First-principles data

At the HSE level, ScAsSe2S (P21/m) shows a limited electron density-of-states effective mass (HSE06) of 0.42 m_0.